r²SCAN-D4//ωB97X-D3(BJ) predicts that gas-phase AlCl⁺ production via e⁻ + Al(SiH<sub>3</sub>)Cl → AlCl⁺ + SiH<sub>3</sub> + 2e⁻ (remark: not checked against measurements) has a thermochemical threshold at 0 K of 10.17 eV.

rev-vdW-DF2//r²SCAN+rVV10 predicts that the reaction NH2(surface) + HCl(g) → Cl(surface) + NH3(g) on rearranged form of α-cristobalite SiO2(101) with NH2, after replacing 3.7 NH2 per nm² by Cl (A = 1.63 nm² per surface cell) (remark: not checked against measurements; the surface is metastable, as it has a lower form) has a mean differential reaction energy over the range from zero to this coverage of -0.26 eV and an interval-averaged reaction energy (coverage from 2.5/nm² to the current coverage) of -0.23 eV.

CCSD(T)//ωB97X-D3(BJ) gives the gas-phase dissociative electron attachment e⁻ + BMe2(OiPr) → BMe2⁻ + OiPr (remark: not checked against measurements) a thermochemical threshold at 0 K of 5.82 eV.

HSE06 hybrid DFT gives wurtzite AlN doped with In (8.33% of all cation sites), with the dopants restricted to alternating c-planes (no external stress, supercell composition Al<sub>44</sub>In<sub>4</sub>N<sub>48</sub>) (remark: not checked against measurements) a lattice constant a of 3.139 Å and a c of 5.034 Å.